| formula | system | theory | remark | result |
|---|---|---|---|---|
| α-cristobalite SiO2(101) with 4.9 single silanols per nm² | reaction O-GaMe2* + Me2NNH2 → O-GaMe(NHNMe2)* + CH4 (co-reactant's ligand exchange; following O-H* + GaMe3 → O-GaMe2* + CH4; the grafted Ga is bonded to one O and one OH of the surface), 1.63 nm² cell | HSE06-D3(BJ)//r2SCAN+rVV10 with a ωB97M-V cluster correction | not checked against measurements | E(separated products) − E(separated reactants) -0.57 eV; reaction energy ΔEr before product desorption, referenced to the separated reactants -0.77 eV; gaseous product desorption energy 0.21 eV |
| bond-breaking step ZnCl2* → ZnCl* + Cl* on zinc-precovered ruthenium (0001), 15.7 Zn nm⁻² | 1.02 nm² of surface per periodic cell | optB88-vdW//rev-vdW-DF2 | this method puts whole depositions too far uphill | reaction energy for separately adsorbed reactants and products -0.10 eV |
| Si(001) 2x1 (rest of the surface covered with Cl) | reaction SnCl2(g) → SnCl2* (addition to dangling bonds; the Sn atom bridges the two sites) at the two atoms of one dimer (bare Ge and bare Ge), calculated in a cell of 2.36 square nanometers | HSE06-D3(BJ)//r2SCAN+rVV10 | not checked against measurements | reaction energy relative to the separated reactants -1.18 eV |
| carbon-depositing step CNH2* → NH2* + C* on aluminum-terminated Ni2Al3(10-11) | - | r2SCAN+rVV10//rev-vdW-DF2 | not checked against measurements | reaction energy for separately adsorbed reactants and products -1.71 eV |
| elementary step CH3OH* → CH3O* + H* on CO-covered Ir(211) with 9.1 preadsorbed CO per nm² | 1.09 nm² of surface per periodic cell | optB88-vdW//rev-vdW-DF2 | not checked against measurements | reaction energy for separately adsorbed reactants and products 0.47 eV |
| dissociation of adsorbed cyclo[CH(SiCl)CHCHCHCH] into cyclo[CH(Si)CHCHCHCH]* and Cl* on Si/Ti-terminated Ti5Si3(0001) | - | r2SCAN+rVV10//rev-vdW-DF2 | not checked against measurements; run without spin, with rev-vdW-DF2's change with spin added; the program warned about an electronic state | reaction energy for separately adsorbed reactants and products -1.30 eV |
| Al(C2H5)–I bond-breaking step Al(C2H5)I* → Al(C2H5)* + I* on Al-terminated D023-ZrAl3(110) | - | RPBE//rev-vdW-DF2 | this method puts whole depositions too far uphill | reaction energy for separately adsorbed reactants and products -0.22 eV |
| CH2OH* dissociation to CHOH* + H* on the HfN(100) surface exposing both Hf and N | - | RPBE//rev-vdW-DF2 | not checked against measurements | reaction energy for separately adsorbed reactants and products 1.05 eV |
| decomposition Al(CH3)I2* → AlI2* + CH3* on CuAl(001) in its η2 phase (Al/Cu-terminated, axes b < c < a) | - | optB88-vdW//rev-vdW-DF2 | this method puts whole depositions too far uphill | reaction energy for separately adsorbed reactants and products 0.18 eV |
| the reaction CH3Cl* → CH3* + Cl* on Si-terminated Mo5Si3(110) | - | RPBE//rev-vdW-DF2 | not checked against measurements | reaction energy for separately adsorbed reactants and products -1.79 eV |
| HCN* → CH* + N* on the Sc/Si-terminated ScSi(010) surface (lattice constants c < a < b) | - | optB88-vdW//rev-vdW-DF2 | not checked against measurements | reaction energy for separately adsorbed reactants and products -0.18 eV |
| reaction iPr-amd* → CH3CH(CH3)NC(CH3)NC(CH3)CH3* + H* on Al-terminated NiAl(100) | iPr-amd: N,N'-diisopropylacetamidinate | r2SCAN+rVV10//rev-vdW-DF2 | not checked against measurements | reaction energy for separately adsorbed reactants and products -0.12 eV |
| otherwise clean Ge(001)-2×1 | reaction BCl* → B* + Cl* (decomposition of an adsorbed fragment; the group's Cl moves to a surface Ge atom that is two bonds from its site) bridging the two atoms of one dimer (Ge and Ge), 2.56 nm² cell | HSE06-D3(BJ)//r2SCAN+rVV10 | not checked against measurements | reaction energy, E(products) − E(reactants) 0.13 eV |
| In2O3 with an amorphous structure | reaction In-O + H2 → In-H + H-O of one molecule with one In-O bond, at one 2.05 Å bond selected for low product energy, attacked In coordinated by 5 O, leaving O by 3 In, In–O–In angles of 100° and 141° to the breaking bond | r2SCAN+rVV10 | this method missed its lab check on reaction energies; a learned potential made the glass; other bonds change too; the search is unsure in glasses with a metal; reducing the cations instead may be far more favourable; the attacked bond doesn't fully break | overall reaction energy from the free gas molecule and guest-free glass to the product (negative if downhill) -0.44 eV |
| reaction HI* → H* + I* on Rh(111) precovered with 1.3 hfac per nm² | 1.57 nm² cell, hfac: hexafluoroacetylacetonate | rev-vdW-DF2 | not checked against measurements | reaction energy for separately adsorbed reactants and products -1.85 eV |
| Zn2SiO4 with an amorphous structure | reaction Zn-O + HF → Zn-F + H-O of one molecule with one Zn-O bond, one representative scissile bond (2.05 Å), attacked Zn centre bound to 4 O, leaving-group O bound to 1 Si and 2 Zn at 104° and 116° to the scissile bond | PBE0-D3(BJ) on r2SCAN+rVV10 geometries | the same calculation in r2SCAN+rVV10 missed its lab check on reaction energies; a learned potential made the glass; other bonds change too; the search is unsure in glasses with a metal | overall reaction energy from the free gas molecule and guest-free glass to the product (negative if downhill) 0.94 eV |
| otherwise H-passivated C(111) diamond surface | reaction SiH2(g) → SiH2* (addition to dangling bonds; one Si atom bonds to the bare site) at a bare C atom, next to an H-covered C atom, in-plane cell area 0.88 nm² | rev-vdW-DF2//r2SCAN+rVV10 | not checked against measurements; a structure isn't fully relaxed | reaction energy relative to the separated reactants -2.52 eV |
| ZnSnO3 with an amorphous structure | reaction Sn-O + HF → Sn-F + H-O of one molecule with one Sn-O bond, at a representative 2.08 Å Sn–O bond, with the attacked Sn coordinated by 6 O, and the leaving O by 2 Zn and 2 Sn at 100°, 102° and 129° to that bond | PBE0-D3(BJ) on r2SCAN+rVV10 geometries | the same calculation in r2SCAN+rVV10 missed its lab check on reaction energies; a learned potential made the glass; other bonds change too; the search is unsure in glasses with a metal; the molecule falls apart with no barrier; the attacked bond doesn't fully break; includes a lasting rearrangement of the glass | overall reaction energy from the free gas molecule and guest-free glass to the product (negative if downhill) 0.00 eV |
| AlH3(ads) → AlH2(ads) + H(ads) on Al/Cu-terminated θ-CuAl2(101) | - | RPBE//rev-vdW-DF2 | this method puts whole depositions too far uphill | reaction energy for separately adsorbed reactants and products -0.12 eV |
| surface reaction HCOOH(ads) → HCO(ads) + OH(ads) on (CH3)3CN-covered Mo(321) (3.0 (CH3)3CN per nm²) | 1.67 nm² of surface per periodic cell | RPBE//rev-vdW-DF2 | not checked against measurements; the layer rearranges into a lower form than its reference; the layer has a lower arrangement that the search missed; the search may have missed a lower arrangement of the layer | reaction energy for separately adsorbed reactants and products -2.07 eV |
| dissociation of adsorbed AlH(CH3)2 into adsorbed Al(CH3)2 and H on CH3-precovered Al/Co-terminated CoAl(110) (6.6 CH3/nm²) | 0.91 nm² of surface per periodic cell | rev-vdW-DF2 | this method puts whole depositions too far uphill; the layer rearranges into a higher form than its reference, and a lower one may exist; an adsorbed state may be short-lived | reaction energy for separately adsorbed reactants and products 0.02 eV |
| the reaction H2* → 2 H* on Si-terminated tetragonal WSi2(112) precovered with 9.6 N per nm² | 1.24 nm² cell | rev-vdW-DF2 | not checked against measurements; the surface itself rearranges; the layer rearranges into a lower form than its reference; the layer has a lower arrangement that the search missed; may include a further rebuilding of the surface | reaction energy for separately adsorbed reactants and products -2.72 eV |
| otherwise adsorbate-free AlAs(110) surface | reaction PHC(CH3)3* → PH* + H* + CH2C(CH3)2(g) (β-hydride elimination; the group's β H atom goes to a surface As atom that is bonded to its site) at two bonded surface atoms (Al-PHC(CH3)3 and As-H), cell cross-section 1.36 nm² parallel to the surface | rev-vdW-DF2//r2SCAN+rVV10 | not checked against measurements | ΔE_rxn (separated products) 2.69 eV; ΔE_rxn (adsorbed products, before desorption) 2.43 eV; product desorption energy 0.25 eV |
| the reaction CH3C(CH3)OH* → CH3C(CH2)OH* + H* on Pt(111) | - | r2SCAN+rVV10//rev-vdW-DF2 | not checked against measurements | reaction energy for separately adsorbed reactants and products -0.33 eV |
| organosilicate glass (SiCOH) with CH3/Si = 1 (Si22C22O33H66 model) | reaction Si-CH3 + HBr → Si-Br + CH4 of one molecule with one Si-CH3 bond, scissile bond of 1.85 Å chosen to give a low-energy product, attacked Si center bearing 2 O and 2 C, departing C bearing 3 H and 1 Si, angled 111°, 111° and 112° from that bond | r2SCAN on r2SCAN+rVV10 geometries | the same calculation in r2SCAN+rVV10 missed its lab check on reaction energies; the glass is a bond-switching model | energy change on reaction (starting from the free gas and the empty glass, by-product lost to the gas phase, negative if energetically favoured) -1.17 eV |
| TiO2 with an amorphous structure | reaction Ti-O + H2S → Ti-SH + H-O of one molecule with one Ti-O bond, average of 3 typical bonds | PBE0-D3(BJ) on r2SCAN+rVV10 geometries | the same calculation in r2SCAN+rVV10 missed its lab check on reaction energies; a learned potential made the glass; the search is unsure in glasses with a metal; many such bonds gave no path; at some sites the attacked bond doesn't fully break; at some sites it includes a lasting rearrangement of the glass | overall reaction energy from the free gas molecule and guest-free glass to the product (negative if downhill) 1.74 eV |
| reaction Ni(iPr-dad)* + O* → Ni* + CH3CH(CH3)NCH(O)CHNCH(CH3)CH3* on Ni(111) | iPr-dad: 1,4-diisopropyl-1,4-diazabutadiene | optB88-vdW//rev-vdW-DF2 | this method puts whole depositions too far uphill | reaction energy for separately adsorbed reactants and products 1.41 eV |
| SiH3(ads) → SiH2(ads) + H(ads) on Si-terminated IrSi(011), axes b < a < c, at an Si precoverage of 15.3 nm⁻² | 1.57 nm² of surface per periodic cell | RPBE//rev-vdW-DF2 | not checked against measurements; the surface itself rearranges; the layer is metastable | reaction energy for separately adsorbed reactants and products -0.49 eV |
| bare β-Ga2O3(010) | etch step *GaBr2 + HBr(g) → *GaBr2-Br + H (on 1 O) (HBr splitting its H-Br bond; once the site has reacted with 2 HBr), 1.37 nm² cell | rev-vdW-DF2//r2SCAN+rVV10 | not checked against measurements; other bonds change too; the surface is metastable, as it has a lower form | reaction energy from separated reactants to product -1.78 eV |
| SiF2I* dissociation to SiF2* and I* on Mo/Si-terminated t-MoSi2(110) | - | rev-vdW-DF2 | not checked against measurements | reaction energy for separately adsorbed reactants and products 0.16 eV |
| a-Si3N4 surface model with 4.3 NH2 sites and 4.3 NH sites per nm² | etch step (*N)2(*NH)Si(NH2) + HF(g) + NH3(g) → (*N)(*NH)SiF(NH2) + *NH + NH3(g) (HF breaking the Si-N back bond (to *N), with NH3 as the proton's relay), Si center with Si-N distances of 1.71, 1.71, 1.81 and 1.85 Å before reaction, 1.81 Å bond cleaved, 1.16 nm² simulation cell | rev-vdW-DF2//r2SCAN+rVV10 | not checked against measurements; its edge-sharing tetrahedra may be unusually reactive; one patch of a glass that a learned potential made; one site of one small amorphous model; the surface is metastable, as it has a lower form | E(separated products) − E(separated reactants) 0.29 eV; reaction energy before product desorption (relative to isolated reactants) -0.26 eV |
| dissociation of adsorbed Si2H6 into adsorbed SiH3SiH2 and H on CO-precovered Ni/Si-terminated NiSi(111) (8.6 CO/nm²) | 1.16 nm² of surface per periodic cell | r2SCAN+rVV10//rev-vdW-DF2 | not checked against measurements; the surface itself rearranges; the layer rearranges into a higher form than its reference, and a lower one may exist | reaction energy for separately adsorbed reactants and products 0.21 eV |